DFT results

At the r²SCAN+rVV10 level, a neutral Pt antisite on the Cu site (site 1 of 3) in triclinic Pt5Cu3 (space group P1) (24-atom cell, Cu-rich) shows a defect formation enthalpy ΔHf of 0.50 eV.
According to r²SCAN+D4, neutral H in an interstitial position in monoclinic In4GaAlAs6 (space group Pm) (24-atom cell, from the pure elements) (remark: doubtful: it includes the strain energy of another functional's geometry) has a defect formation enthalpy ΔHf of 1.38 eV.
At the PBEsol level, a neutral Se vacancy (3-fold site) in monoclinic Cs2Li2ThSe4 (space group C2/m) (27-atom cell, from the pure elements) shows a defect formation enthalpy ΔHf of 4.62 eV.
At the MACE-MPA-0 (machine-learned potential) level, a neutral native Cl interstitial in trigonal KLiPdCl6 (space group P312) (27-atom cell, from the pure elements) shows a defect formation enthalpy ΔHf of 0.20 eV.
At the r2SCAN level, a neutral Ge vacancy (5-fold site) in tetragonal YPt2Ge2 (space group P4/nmm) (30-atom cell, from the pure elements) (remark: doubtful: it includes the strain energy of another functional's geometry) shows a defect formation enthalpy ΔHf of 2.05 eV.
At the HSE06 level, a neutral Sn antisite on the Ga site in monoclinic In2Ga2SnO8 (space group C2/m) (39-atom cell, from the pure elements) (remark: doubtful: it includes the strain energy of another functional's geometry) shows a defect formation enthalpy ΔHf of 1.97 eV.
At the PET-OMat-S (machine-learned potential) level, a neutral Co vacancy (next to 2 Ag, 4 Co and 6 Cu) in monoclinic Co3Ag2Cu3 (space group Cm) (24-atom cell, from the pure elements) shows a defect formation enthalpy ΔHf of 0.73 eV.
According to HSE06, a neutral Ti antisite on the La site in tetragonal LaTiSb2 (space group P4/nmm) (32-atom cell, from the pure elements) (remark: doubtful: it includes the strain energy of another functional's geometry) has a defect formation enthalpy ΔHf of 3.73 eV.
At the AM05 level, a neutral Rh vacancy (4-fold site) in CaRh2Ge2 (space group P4/nmm) (30-atom cell, from the pure elements) (remark: doubtful: it includes the strain energy of another functional's geometry) shows a defect formation enthalpy ΔHf of 1.83 eV.
According to SevenNet-l3i5 (machine-learned potential), a neutral Si antisite on the Mg site in cubic Mg6SiO8 (space group Fm-3m) (60-atom cell, from the pure elements) (remark: doubtful) has a defect formation enthalpy ΔHf of 5.32 eV.
According to r2SCAN, a neutral Tc antisite on the Li site in cubic LiCa2TcH6 (space group Fm-3m) (40-atom cell, from the pure elements) has a defect formation enthalpy ΔHf of 2.20 eV.
According to PBEsol, a neutral O vacancy (site 3 of 3) in monoclinic LaTeO4F (space group C2/m) (28-atom cell, from the pure elements) has a defect formation enthalpy ΔHf of 1.03 eV.
According to PBEsol, a neutral In vacancy (next to 2 As and 2 P) in monoclinic In2Ga4PAs5 (space group Cm) (36-atom cell, from the pure elements) has a defect formation enthalpy ΔHf of 3.43 eV.
At the SevenNet-0 (machine-learned potential) level, a neutral C vacancy (site 3 of 3) in rhombohedral Zr2Ti3C5 (space group R-3m) (40-atom cell, from the pure elements) shows a defect formation enthalpy ΔHf of 0.74 eV.
At the MACE-MPA-0+D3(BJ) (machine-learned potential) level, a neutral Ga vacancy (site 3 of 7) in trigonal Ga7AlTe4Se4 (space group P3m1) (48-atom cell, from the pure elements) shows a defect formation enthalpy ΔHf of 1.62 eV.
At the TM level, a neutral S vacancy (site 2 of 3) in a sheet of Hf2PtS3Se3 (27-atom cell, from the pure elements) (remark: doubtful: it includes the strain energy of another functional's geometry) shows a defect formation enthalpy ΔHf of 2.09 eV.
According to HSE06, a neutral Cu vacancy (site 3 of 4) in tetragonal PtPd2Cu9 (space group P4/mmm) (48-atom cell, from the pure elements) (remark: doubtful: it includes the strain energy of another functional's geometry) has a defect formation enthalpy ΔHf of 1.21 eV.
At the LDA level, a neutral Te vacancy (site 2 of 5) in Pd4Te5S3 (space group P3m1) (36-atom cell, from the pure elements) (remark: doubtful: it includes the strain energy of another functional's geometry) shows a defect formation enthalpy ΔHf of 1.35 eV.
At the PET-OMat-S (machine-learned potential) level, a neutral As vacancy (next to 2 Cd and 2 Zn) in orthorhombic CsCdZn3As3 (space group Pmm2) (32-atom cell, from the pure elements) shows a defect formation enthalpy ΔHf of 1.05 eV.
At the PET-OMat-S+D3(BJ) (machine-learned potential) level, neutral H in an interstitial position in monoclinic In3Ga3AlSb7 (space group Cm) (42-atom cell, from the pure elements) shows a defect formation enthalpy ΔHf of 0.95 eV.
According to HSE06, a neutral native N interstitial in monoclinic Li4Ca3Si2N6 (space group C2/m) (30-atom cell, from the pure elements) (remark: doubtful: it includes the strain energy of another functional's geometry) has a defect formation enthalpy ΔHf of 2.50 eV.
According to HSE06, a neutral Sb vacancy in tetragonal Pd6InSb (space group P4/mmm) (32-atom cell, from the pure elements) (remark: doubtful: it includes the strain energy of another functional's geometry) has a defect formation enthalpy ΔHf of 3.95 eV.
According to PBEsol, a neutral Rb vacancy in cubic rubidium hexachlorotechnetate(IV) (space group Fm-3m) (36-atom cell, from the pure elements) has a defect formation enthalpy ΔHf of 3.85 eV.
According to LDA, a neutral Cl vacancy (2-fold site) in triclinic GeFCl (space group P1) (36-atom cell, from the pure elements) (remark: doubtful: it includes the strain energy of another functional's geometry) has a defect formation enthalpy ΔHf of 3.58 eV.
At the HSE06 level, a neutral Sn vacancy (site 1 of 3) in tetragonal La2Ag3CuSn4 (space group P-4m2) (30-atom cell, from the pure elements) (remark: doubtful: it includes the strain energy of another functional's geometry) shows a defect formation enthalpy ΔHf of 0.70 eV.
According to LDA, a neutral Ca antisite on the Mg site (site 3 of 3) in tetragonal CaMg5Sc4 (space group P4/mmm) (40-atom cell, from the pure elements) (remark: doubtful: it includes the strain energy of another functional's geometry) has a defect formation enthalpy ΔHf of 0.63 eV.
At the PBEsol level, a neutral As vacancy (site 3 of 3) in orthorhombic Al4PAs3 (space group Pmn2_1) (32-atom cell, from the pure elements) shows a defect formation enthalpy ΔHf of 3.73 eV.
According to PET-OMat-S (machine-learned potential), a neutral Al vacancy (site 1 of 2) in monoclinic Al2TaNbO8 (space group C2) (24-atom cell, from the pure elements) has a defect formation enthalpy ΔHf of 11.44 eV.
According to LDA, a neutral Mo antisite on the Rh site in orthorhombic Mo2IrRh (space group Pmm2) (32-atom cell, from the pure elements) (remark: doubtful: it includes the strain energy of another functional's geometry) has a defect formation enthalpy ΔHf of 1.33 eV.
At the PET-OMAD-S (machine-learned potential) level, a neutral P vacancy (site 2 of 2) in rhombohedral Sn3P4 (space group R-3m) (28-atom cell, Sn-rich) shows a defect formation enthalpy ΔHf of 0.43 eV.
According to MACE-MPA-0+D3(BJ) (machine-learned potential), a neutral H interstitial in Cs3SO4F (space group P-43m) (36-atom cell, from the pure elements) has a defect formation enthalpy ΔHf of 2.17 eV.
According to r²SCAN+SOC, a neutral Te vacancy in monoclinic AgCuIn2Se2Te2 (space group C2) (32-atom cell, from the pure elements) (remark: doubtful: it includes the strain energy of another functional's geometry) has a defect formation enthalpy ΔHf of 2.04 eV.